First-principles data

According to r2SCAN, an O atom (bonded to 2 Ga and 1 Zn; 3.19 Å from the defect) at interstitial H (charge -1; as a hydroxyl; nearest metals Zn at 2.4 Å, Zn at 2.4 Å, Zn at 2.5 Å, Zn at 2.6 Å and Ga at 2.7 Å) in amorphous Ga-Zn oxide (Ga:Zn = 1:1) (remark: such values missed their lab check; a learned potential made the glass; metals trap two of the electrons; includes a lasting rearrangement of the glass) has a quadrupole coupling C_Q of ¹⁷O of 6.32 MHz and a field-gradient asymmetry η of 0.23. At the LAK on r2SCAN geometries level, an O atom (bonded to 3 Ga; 3.95 Å from the defect) at interstitial H (charge +1; as a hydroxyl; nearest metals Zn at 2.3 Å, Ga at 2.4 Å, Zn at 2.5 Å, Ga at 2.7 Å and Ga at 3.2 Å) in a-GaZnO (Ga:Zn = 2:1) (remark: such values missed their lab check; a learned potential made the glass; includes a lasting rearrangement of the glass) shows a quadrupole coupling C_Q of ¹⁷O of 6.04 MHz. According to r2SCAN, an O atom (bonded to 3 Ga; 3.08 Å from the defect) at an O vacancy with one H 3.9 Å away (charge -1; as H on metal; the missing O was bonded to 2 Ga and 2 Zn; the metals nearest to the vacant site are Ga at 1.4 Å, Ga at 1.7 Å, Ga at 2.1 Å, Ga at 3.0 Å and Ga at 3.6 Å) in a-GaZnO (Ga:Zn = 5:1) (remark: such values missed their lab check; a learned potential made the glass; metals trap two of the electrons) has a quadrupole coupling C_Q of ¹⁷O of 5.29 MHz and a field-gradient asymmetry η of 0.43. According to HSE06 on r2SCAN geometries, an O atom (bonded to 1 In and 3 Zn; 3.92 Å from the defect) at an O vacancy (charge 0; the missing O was bonded to 1 In and 3 Zn; nearest metals Zn at 1.7 Å, Zn at 1.9 Å, Zn at 2.0 Å, In at 2.6 Å and Zn at 3.1 Å) in a-InZnO (In:Zn = 1:5) (remark: such values missed their lab check; a learned potential made the glass; it may ionize in a larger cell) has a quadrupole coupling C_Q of ¹⁷O of -2.38 MHz. According to r2SCAN, an O atom (bonded to 1 In and 2 Ga; 3.69 Å from the defect) at an O vacancy holding two H (charge +2; as one H on metal and a hydroxyl; the missing O was bonded to 3 Ga; nearest metals Ga at 1.9 Å, Ga at 1.9 Å, Ga at 3.1 Å, Ga at 3.8 Å and Ga at 3.9 Å) in a-InGaO (In:Ga = 1:5) (remark: such values missed their lab check; a learned potential made the glass) has a quadrupole coupling C_Q of ¹⁷O of 6.38 MHz and a field-gradient asymmetry η of 0.58. According to r2SCAN, an O atom (bonded to 2 In, 1 Ga and 1 Zn; 3.59 Å from the defect) at interstitial H (charge -1; as a hydroxyl; nearest metals Ga at 2.6 Å, Ga at 2.6 Å, Ga at 2.8 Å, Ga at 3.4 Å and Zn at 3.4 Å) in amorphous oxide with a metal composition of In:Ga:Zn = 2:3:1 (remark: such values missed their lab check; a learned potential made the glass; it may ionize in a larger cell; metals trap two of the electrons, and in HSE06 such forms are almost never as stable as charge +1) has a quadrupole coupling C_Q of ¹⁷O of -2.63 MHz and a field-gradient asymmetry η of 0.56. At the LAK on r2SCAN geometries level, an O atom (bonded to 2 Ga and 1 Zn; 2.61 Å from the defect) at an O vacancy holding one H (charge -1; as H on metal; the missing O was bonded to 2 Ga and 2 Zn; nearest metals Ga at 1.6 Å, Zn at 1.7 Å, Zn at 2.0 Å, Ga at 2.5 Å and Zn at 3.4 Å) in amorphous InGaZnO4 (cooled at 3 K/ps) (remark: such values missed their lab check; a learned potential made the glass; it may ionize in a larger cell; metals trap two of the electrons, and in HSE06 such forms are almost never as stable as charge +1) shows a quadrupole coupling C_Q of ¹⁷O of 3.65 MHz. According to r2SCAN, an O atom (bonded to 1 In, 1 Ga and 2 Zn; 3.71 Å from the defect) at interstitial H (charge +1; as a hydroxyl; nearest metals Zn at 2.4 Å, Zn at 2.5 Å, In at 2.5 Å, Ga at 2.7 Å and In at 2.7 Å) in amorphous In-Ga-Zn oxide (In:Ga:Zn = 2:1:3) (remark: such values missed their lab check; a learned potential made the glass; includes a lasting rearrangement of the glass; the sign means little, as η is near 1) has a quadrupole coupling C_Q of ¹⁷O of -3.25 MHz and a field-gradient asymmetry η of 0.92. According to LAK on r2SCAN geometries, an O atom (bonded to 3 In; 2.90 Å from the defect) at an O vacancy with one H 2.7 Å away (charge -1; as H on metal; the missing O was bonded to 3 In; the metals nearest to the vacant site are Ga at 1.6 Å, In at 2.1 Å, In at 2.1 Å, In at 2.2 Å and In at 3.9 Å) in amorphous In-Ga-Zn oxide (In:Ga:Zn = 10:1:1) (remark: such values missed their lab check; a learned potential made the glass; it may ionize in a larger cell; metals trap two of the electrons, and in HSE06 such forms are almost never as stable as charge +1) has a quadrupole coupling C_Q of ¹⁷O of 3.98 MHz. According to r2SCAN with semicore states, an O atom (bonded to 3 In and 1 Zn at 1.92 to 2.22 Å) in a-InZnO (In:Zn = 5:1) (quenched, defect-free, sample ID 4) (remark: such values missed their lab check; a learned potential made the glass) has a quadrupole coupling C_Q of ¹⁷O of -2.02 MHz. According to LAK on r2SCAN geometries, an O atom (bonded to 1 In, 1 Ga and 1 Zn; 3.50 Å from the defect) at an O vacancy (charge 0; the missing O was bonded to 1 In, 2 Ga and 1 Zn; nearest metals In at 1.6 Å, Ga at 1.6 Å, Ga at 2.7 Å, Zn at 3.1 Å and Ga at 3.2 Å) in amorphous oxide with a metal composition of In:Ga:Zn = 3:2:1 (remark: such values missed their lab check; a learned potential made the glass; the structure isn't a minimum in HSE06; the sign means little, as η is near 1) has a quadrupole coupling C_Q of ¹⁷O of -4.06 MHz. At the HSE06 on r2SCAN geometries level, an O atom (bonded to 1 In, 1 Ga and 1 Zn; 3.27 Å from the defect) at an O vacancy (charge +2; the missing O was bonded to 1 In and 3 Zn; nearest metals Zn at 1.8 Å, Zn at 2.0 Å, Zn at 2.2 Å, In at 2.4 Å and Ga at 3.5 Å) in amorphous In-Ga-Zn oxide (In:Ga:Zn = 1:1:4) (remark: such values missed their lab check; a learned potential made the glass) shows a quadrupole coupling C_Q of ¹⁷O of 3.91 MHz. At the r2SCAN with semicore states level, an O atom (bonded to 2 In and 2 Zn at 1.90 to 2.19 Å) in amorphous oxide with a metal composition of In:Ga:Zn = 2:1:2 (quenched, defect-free, sample ID 7) (remark: such values missed their lab check; a learned potential made the glass) shows a quadrupole coupling C_Q of ¹⁷O of 4.25 MHz. At the HSE06 on r2SCAN geometries level, an O atom (bonded to 1 Ga and 3 Zn; 3.53 Å from the defect) at an O vacancy with one H 2.4 Å away (charge -1; as H on metal; the missing O was bonded to 3 Ga; the metals nearest to the vacant site are Ga at 1.4 Å, Zn at 2.0 Å, Ga at 2.3 Å, Zn at 3.0 Å and Ga at 3.2 Å) in amorphous oxide with a metal composition of In:Ga:Zn = 1:2:1 (remark: such values missed their lab check; a learned potential made the glass; metals trap two of the electrons, and in HSE06 such forms are almost never as stable as charge +1) shows a quadrupole coupling C_Q of ¹⁷O of -2.27 MHz. According to LAK on r2SCAN geometries, an O atom (bonded to 2 In and 2 Zn; 2.90 Å from the defect) at an O vacancy holding one H (charge -1; as H on metal; the missing O was bonded to 4 Zn; nearest metals Zn at 1.6 Å, Zn at 1.6 Å, Zn at 1.8 Å, Zn at 2.1 Å and Zn at 3.3 Å) in a-InZnO (In:Zn = 1:2) (remark: such values missed their lab check; a learned potential made the glass; it may ionize in a larger cell; metals trap two of the electrons, and in HSE06 such forms are almost never as stable as charge +1) has a quadrupole coupling C_Q of ¹⁷O of -1.54 MHz. At the r2SCAN level, an O atom (bonded to 2 In and 1 Zn; to 2 In and 2 Zn without the defect; 3.47 Å from the defect) at an O vacancy with one H 2.0 Å away (charge -1; as H on metal; the missing O was bonded to 1 In and 3 Zn; the metals nearest to the vacant site are In at 1.6 Å, Zn at 1.9 Å, Zn at 2.1 Å, Zn at 2.6 Å and Zn at 3.3 Å) in a-InZnO (In:Zn = 1:1) (remark: such values missed their lab check; a learned potential made the glass; it may ionize in a larger cell; metals trap two of the electrons, and in HSE06 such forms are almost never as stable as charge +1) shows a quadrupole coupling C_Q of ¹⁷O of 4.50 MHz and a field-gradient asymmetry η of 0.67. At the LAK on r2SCAN geometries level, an O atom (bonded to 1 Ga and 2 Zn; 3.33 Å from the defect) at an O vacancy with one H 2.4 Å away (charge -1; as H on metal; the missing O was bonded to 1 Ga and 3 Zn; the metals nearest to the vacant site are Zn at 1.6 Å, Ga at 1.8 Å, Zn at 2.0 Å, Zn at 2.5 Å and Zn at 3.5 Å) in a-GaZnO (Ga:Zn = 1:2) (remark: such values missed their lab check; a learned potential made the glass; metals trap two of the electrons, and in HSE06 such forms are almost never as stable as charge +1) shows a quadrupole coupling C_Q of ¹⁷O of 3.85 MHz. At the r2SCAN level, an O atom (bonded to 2 In and 1 Ga; 3.55 Å from the defect) at an O vacancy holding one H (charge +1; as H on metal; the missing O was bonded to 2 In and 1 Ga; nearest metals Ga at 2.0 Å, In at 2.1 Å, In at 2.2 Å, In at 3.4 Å and In at 3.6 Å) in a-InGaO (In:Ga = 2:1) (remark: such values missed their lab check; a learned potential made the glass; includes a lasting rearrangement of the glass) shows a quadrupole coupling C_Q of ¹⁷O of 4.70 MHz and a field-gradient asymmetry η of 0.60. According to HSE06 on r2SCAN geometries, an O atom (bonded to 4 Zn; 3.92 Å from the defect) at interstitial H (charge +1; as a hydroxyl; nearest metals Ga at 2.2 Å, Zn at 2.3 Å, Zn at 2.3 Å, Zn at 2.7 Å and Zn at 2.8 Å) in amorphous In-Ga-Zn oxide (In:Ga:Zn = 1:3:6) (remark: such values missed their lab check; a learned potential made the glass; includes a lasting rearrangement of the glass) has a quadrupole coupling C_Q of ¹⁷O of -3.01 MHz. At the LAK on r2SCAN geometries level, an O atom (bonded to 3 Ga; 3.59 Å from the defect) at interstitial H (charge +1; as a hydroxyl; nearest metals Ga at 2.4 Å, Zn at 2.5 Å, Ga at 3.1 Å, Ga at 3.2 Å and Ga at 3.3 Å) in amorphous In-Ga-Zn oxide (In:Ga:Zn = 1:4:1) (remark: such values missed their lab check; a learned potential made the glass; includes a lasting rearrangement of the glass) shows a quadrupole coupling C_Q of ¹⁷O of 4.75 MHz. According to HSE06 on r2SCAN geometries, an O atom (bonded to 2 In and 2 Zn; to 3 In and 1 Zn without the defect; 3.79 Å from the defect) at an O vacancy (charge +2; the missing O was bonded to 3 In; nearest metals In at 2.4 Å, In at 2.5 Å, In at 3.0 Å, Zn at 3.1 Å and In at 3.2 Å) in amorphous oxide with a metal composition of In:Ga:Zn = 3:1:1 (remark: such values missed their lab check; a learned potential made the glass) has a quadrupole coupling C_Q of ¹⁷O of 2.03 MHz. According to LAK on r2SCAN geometries, an O atom (bonded to 3 Ga; to 4 Ga without the defect; 2.42 Å from the defect) at an O vacancy (charge +2; the missing O was bonded to 3 Ga; nearest metals Ga at 1.9 Å, Ga at 1.9 Å, Ga at 2.0 Å, Ga at 3.1 Å and Ga at 3.2 Å) in amorphous Ga2O3 (remark: such values missed their lab check; a learned potential made the glass) has a quadrupole coupling C_Q of ¹⁷O of 2.70 MHz. According to r2SCAN with semicore states, an O atom (bonded to 4 Zn at 1.95 to 2.06 Å) (the lower in coupling of 2 such) in a-GaZnO (Ga:Zn = 1:5) (quenched, defect-free, sample ID 6) (remark: such values missed their lab check; a learned potential made the glass) has a quadrupole coupling C_Q of ¹⁷O of -1.67 MHz. According to LAK on r2SCAN geometries, an O atom (bonded to 2 In and 2 Ga at 1.88 to 2.27 Å) in amorphous In-Ga oxide (In:Ga = 1:2) (defect-free, quenched sample 4) (remark: such values missed their lab check; a learned potential made the glass) has a quadrupole coupling C_Q of ¹⁷O of 1.76 MHz. According to LAK on r2SCAN geometries, an O atom (bonded to 3 In and 1 Ga; to 3 In without the defect; 3.83 Å from the defect) at interstitial H (charge -1; as a hydroxyl; nearest metals In at 2.5 Å, In at 2.7 Å, In at 2.8 Å, In at 3.2 Å and In at 3.3 Å) in amorphous In-Ga-Zn oxide (In:Ga:Zn = 4:1:1) (remark: such values missed their lab check; a learned potential made the glass; metals trap two of the electrons, and in HSE06 such forms are almost never as stable as charge +1; includes a lasting rearrangement of the glass) has a quadrupole coupling C_Q of ¹⁷O of 2.54 MHz. At the LAK on r2SCAN geometries level, an O atom (bonded to 3 In; 3.44 Å from the defect) at an O vacancy (charge +2; the missing O was bonded to 3 In; nearest metals In at 2.2 Å, In at 2.4 Å, In at 2.6 Å, In at 3.0 Å and In at 3.4 Å) in amorphous In2O3 (remark: such values missed their lab check; a learned potential made the glass) shows a quadrupole coupling C_Q of ¹⁷O of 3.53 MHz. According to LAK on r2SCAN geometries, an O atom (bonded to 3 In and 1 Zn; 2.73 Å from the defect) at an O vacancy holding one H (charge -1; as H on metal; the missing O was bonded to 3 In; nearest metals In at 1.9 Å, In at 2.0 Å, In at 2.7 Å, Zn at 3.0 Å and Zn at 3.1 Å) in a-InZnO (In:Zn = 2:1) (remark: such values missed their lab check; a learned potential made the glass; it may ionize in a larger cell; metals trap two of the electrons, and in HSE06 such forms are almost never as stable as charge +1) has a quadrupole coupling C_Q of ¹⁷O of 3.99 MHz. According to LAK on r2SCAN geometries, an O atom (bonded to 1 In and 2 Ga; 2.81 Å from the defect) at interstitial H (charge -1; as a hydroxyl; nearest metals In at 2.6 Å, Ga at 2.7 Å, In at 2.8 Å, Ga at 2.8 Å and In at 2.8 Å) in amorphous In-Ga-Zn oxide (In:Ga:Zn = 2:2:1) (remark: such values missed their lab check; a learned potential made the glass; metals trap two of the electrons, and in HSE06 such forms are almost never as stable as charge +1; includes a lasting rearrangement of the glass) has a quadrupole coupling C_Q of ¹⁷O of 4.70 MHz. According to LAK on r2SCAN geometries, an O atom (bonded to 1 In and 3 Zn; 3.42 Å from the defect) at interstitial H (charge -1; as a hydroxyl; nearest metals In at 2.5 Å, Zn at 2.5 Å, Zn at 2.6 Å, Zn at 2.6 Å and Zn at 2.7 Å) in a-InZnO (In:Zn = 1:3) (remark: such values missed their lab check; a learned potential made the glass; it may ionize in a larger cell; metals trap two of the electrons, and in HSE06 such forms are almost never as stable as charge +1; includes a lasting rearrangement of the glass; the sign means little, as η is near 1) has a quadrupole coupling C_Q of ¹⁷O of -2.58 MHz. According to HSE06 on r2SCAN geometries, an O atom (bonded to 2 In and 1 Ga; to 1 In and 2 Ga without the defect; 3.86 Å from the defect) at interstitial H (charge -1; as a hydroxyl; nearest metals Ga at 2.6 Å, In at 2.6 Å, In at 2.6 Å, Ga at 3.1 Å and In at 3.2 Å) in a-InGaO (In:Ga = 1:1) (remark: such values missed their lab check; a learned potential made the glass; it may ionize in a larger cell; metals trap two of the electrons, and in HSE06 such forms are almost never as stable as charge +1; includes a lasting rearrangement of the glass) has a quadrupole coupling C_Q of ¹⁷O of 5.87 MHz. At the r2SCAN level, an O atom (bonded to 3 In and 1 Ga; 3.17 Å from the defect) at an O vacancy with one H 2.3 Å away (charge -1; as H on metal; the missing O was bonded to 4 In; the metals nearest to the vacant site are Ga at 1.6 Å, In at 2.2 Å, In at 2.3 Å, In at 2.6 Å and In at 3.7 Å) in amorphous In-Ga oxide (In:Ga = 3:1) (remark: such values missed their lab check; a learned potential made the glass; it may ionize in a larger cell; metals trap two of the electrons, and in HSE06 such forms are almost never as stable as charge +1) shows a quadrupole coupling C_Q of ¹⁷O of -1.98 MHz and a field-gradient asymmetry η of 0.70. At the HSE06 on r2SCAN geometries level, an O atom (bonded to 2 In, 1 Ga and 1 Zn; 3.67 Å from the defect) at an O vacancy (charge 0; the missing O was bonded to 2 In, 1 Ga and 1 Zn; nearest metals In at 1.7 Å, Ga at 1.8 Å, In at 2.7 Å, Zn at 2.7 Å and Ga at 3.6 Å) in amorphous oxide with a metal composition of In:Ga:Zn = 3:1:2 (remark: such values missed their lab check; a learned potential made the glass) shows a quadrupole coupling C_Q of ¹⁷O of 4.28 MHz.